First-principles data

Task: estimate the HSE06@PBE result for a (100) slab of In2AlP2Sb [Imm2] (10.5-Å-thick slab).
Answer: electron affinity 3.97 eV